DFT results

With DFT-HSE06, we obtain for In6Ga12As3Bi2Sb13 (Cm, no. 8) (near configuration) a calculated gap between filled and empty levels of 0.020 eV. Calculations on ScAsSe (Pnma, no. 62) with r2SCAN+SOC yield a calculated gap between filled and empty levels of 0.179 eV. Calculations on pilsenite (Bi4Te3) with HISS yield a calculated gap between filled and empty levels of 0.000 eV. Calculations on Ge substituting for P (site 4 of 4) in In2GaP3 (Pmm2) (1 in 12) with DFT-PBEsol yield a calculated gap between filled and empty levels of 0.000 eV. Calculations on an arsenic-on-polonium substitution (As_Po) (site 2 of 2) in Cs3PoSe (P-6, no. 174) (1-in-6 replacement) with PBE0 yield a calculated gap between filled and empty levels of 1.914 eV, a net spin moment of the cell of 1 μB and a largest spin moment on one atom of 0.336 μB. With PBE0, we obtain for a selenium-on-oxygen substitution (Se_O) in Sr4IrO6 (R-3c, no. 167) (1-in-24 replacement) a calculated gap between filled and empty levels of 2.110 eV, a net spin moment of the cell of 4 μB and a largest spin moment on one atom of 0.601 μB. With DFT (LDA), we obtain for Hf4TiS4Se6 (P3m1) a calculated gap between filled and empty levels of 0.000 eV. Calculations on a bismuth-on-tellurium substitution (Bi_Te) (6-fold site) in β-arsenic telluride (R-3m, no. 166) (1-in-21 replacement) with r2SCAN+D3(BJ) yield a calculated gap between filled and empty levels of 0.000 eV. Calculations on a nitrogen-on-oxygen substitution (N_O) (5-fold site) in MgLa2TiO6 (C2/m, no. 12) (1-in-18 replacement) with DD-r2SCANH yield a calculated gap between filled and empty levels of 2.767 eV, a net spin moment of the cell of 1 μB and a largest spin moment on one atom of 0.701 μB. With mTASK, we obtain for the neutral silicon self-interstitial (Si_i) in ordered Ge0.4Si0.6 (I-4m2, no. 119) (supercell size: 30 atoms) a calculated gap between filled and empty levels of 0.000 eV. With DD-RSH-CAM, we obtain for Zr substituting for Bi in Cs2LiBiCl6 (Fm-3m) (1 in 4) a calculated gap between filled and empty levels of 3.090 eV, a net spin moment of the cell of 1 μB and a largest spin moment on one atom of 0.737 μB. Calculations on In3Ga3AlAs7 (P1, no. 1) with DFT (LDA) yield a calculated gap between filled and empty levels of 0.050 eV. With CAM-B3LYP, we obtain for a neutral vacant zinc site (Vac_Zn) (site 4 of 4) in Mg4Zn4S7Se (Pm, no. 6) (supercell size: 32 atoms) a calculated gap between filled and empty levels of 3.589 eV, a net spin moment of the cell of 2 μB and a largest spin moment on one atom of 0.524 μB. With DFT-HSE06, we obtain for a neutral vacant bismuth site (Vac_Bi) in LaNiBi (F-43m, no. 216) (supercell size: 24 atoms) a calculated gap between filled and empty levels of 0.000 eV. With DFT-HSE06, we obtain for S substituting for As in In4PAsSb2 (Amm2) (1 in 4) a calculated gap between filled and empty levels of 0.000 eV. With DFT-HSE06, we obtain for a neutral vacant lanthanum site (Vac_La) in CsLaCdTe3 (Cmcm, no. 63) (supercell size: 36 atoms) a calculated gap between filled and empty levels of 0.203 eV, a net spin moment of the cell of 1 μB and a largest spin moment on one atom of 0.140 μB. With HISS, we obtain for a cerium-on-plutonium substitution (Ce_Pu) in Na3PuO4 (Fmmm, no. 69) (1-in-4 replacement) a calculated gap between filled and empty levels of 2.089 eV, a net spin moment of the cell of 8 μB and a largest spin moment on one atom of 2.677 μB. Calculations on an arsenic-on-tin substitution (As_Sn) in 4H-tin disulfide (P63mc, no. 186) (1-in-8 replacement) with DFT-HSE06 yield a calculated gap between filled and empty levels of 0.000 eV. Calculations on a neutral Co vacancy in CaCoC2O6 (R-3) (40-atom cell) with DFT-HSE06 yield a calculated gap between filled and empty levels of 0.455 eV, a net spin moment of the cell of 11 μB and a largest spin moment on one atom of 3.208 μB. Calculations on a neutral vacant antimony site (Vac_Sb) (6-fold site) in Ba2HgSb2 (Cmc21, no. 36) (supercell size: 30 atoms) with DFT-HSE06 yield a calculated gap between filled and empty levels of 0.000 eV. With DFT-r2SCAN, we obtain for neutral antisite antimony on the gallium sublattice (Sb_Ga) (site 1 of 6) in InGa6P3Sb4 (Cm, no. 8) (supercell size: 42 atoms) a calculated gap between filled and empty levels of 0.000 eV. Calculations on Cu2ZnGeTe4 (I-42m) with DFT-HSE06 yield a calculated gap between filled and empty levels of 0.393 eV. Calculations on neutral antisite gallium on the tellurium sublattice (Ga_Te) in ZnInGaSe3Te (P1, no. 1) (supercell size: 35 atoms) with RS-DDH yield a calculated gap between filled and empty levels of 0.877 eV, a net spin moment of the cell of 1 μB and a largest spin moment on one atom of 0.158 μB. With vdW-DF-cx, we obtain for ZnSnAsSb (Cc, no. 9) a calculated gap between filled and empty levels of 0.137 eV.